| crystal | symmetry | theory | shear modulus [GPa] | Young's modulus [GPa] |
|---|---|---|---|---|
| LaCe₂I₂Br₅ | I4/mmm | r2SCAN+U | 15 | 40 |